DFT results

## Hf1 P1 V1 (Pnma), crystal structure from r2SCAN, cell edges b, a, c in order of increasing length
r²SCAN results
Sharvin conductance per unit area through the (001) plane: 0.352 ×10¹⁵ S/m²
Sharvin conductance per unit area through the (100) plane: 0.367 ×10¹⁵ S/m²
Sharvin conductance per unit area through the (010) plane: 0.310 ×10¹⁵ S/m²
Sharvin conductance per unit area through the (110) plane: 0.322 ×10¹⁵ S/m²
Sharvin conductance per unit area through the (101) plane: 0.359 ×10¹⁵ S/m²
Sharvin conductance per unit area through the (011) plane: 0.315 ×10¹⁵ S/m²

## Sn-doped Si$_3$Ge (P-4m2, 3.12% of Ge sites substituted, 3.8×10²⁰ cm⁻³), ordered alloy, neutral dopants in a periodic supercell, undoped r2SCAN lattice parameters, without SOC
LAK on r²SCAN geometries results
remark: not checked against measurements
number of itinerant carriers in the host bands per dopant: 0.00

## amorphous Ta$_2$O$_5$ with 4.7 OH per 100 Å² of surface, tricarbonyl(trimethylenemethane)ruthenium adsorbed on a full inhibitor layer of acetic acid (bound by AcOH + OH* → C2H3O2* + H2O; 3.9 per nm²), less one molecule per cell,, cell footprint 1.27 nm², gas pressure set to 10 Pa
transition-state theory on rev-vdW-DF2//r²SCAN+rVV10 results
remark: not checked against measurements; one patch of a glass that a learned potential made; the slab has a lower form; with estimated vibrations
log10 of the equilibrium fractional coverage by the intact molecule at 250 °C, ignoring reactions: -4.8

## bare α-Al2O3(0001), surface Al atom (bonded to 3 O, and to N of the adsorbate; 0.3 Å above the adsorbate-free surface's top heavy atom; one of 2 alike) beside reacted Ta(NMe2)5 (split into C8H24N4Ta (on Al and O) and C2H6N (on Al)), coverage 0.73 per nm²
r²SCAN ΔSCF on r²SCAN+rVV10 geometries results
remark: its lab check passed, but had no case like this; other products may be lower
E$_B$(Al 2p3/2) − E$_B$(substrate Al 2p3/2): -0.72 eV
initial-state contribution to the Al 2p3/2 core-level shift relative to the substrate peak: -0.83 eV
final-state component of the Al 2p3/2 CLS (referenced to the substrate line): 0.11 eV

## elementary step N$_2$H$_4$* + * → NH$_2$NH* + H* on Cu(111)
optB88-vdW//rev-vdW-DF2 results
remark: the same calculation in rev-vdW-DF2 missed its lab check
E$_{TS}$ − E$_{IS}$, with the adsorbed reactant as initial state: 1.34 eV
TS energy vs. gas-phase reactant: 0.51 eV

## m-HfO$_2$(-111) surface without adsorbates, band of the symmetric N-C stretch of CH3 bonded to N (mixed with the rock of CH3 bonded to N; one mode per cell) at the reacting site after the step SiMe3(NMe2) → SiMe3* + NMe2*, simulation cell of 1.3 nm²
GGA-PBEsol results
remark: the product may have lower forms
average length of the stretching bonds: 1.471 Å

## Rh(CH$_2$CHCH$_2$)$_2$* + H* → Rh(CH$_2$CHCH$_2$)* + CH$_3$CHCH$_2$* step on the (111) surface of Rh
r²SCAN+rVV10//rev-vdW-DF2 results
remark: this method puts whole depositions too far uphill; the slab's lower magnetic state isn't used
ΔE$_{rxn}$ (species adsorbed separately): 0.30 eV

## C40 tantalum disilicide (P6$_4$22)
rev-vdW-DF2 results
nearest-neighbor Si-Si distance: 2.564 Å
closest Si-Ta contact: 2.613 Å
nearest-neighbor Ta-Ta distance: 3.252 Å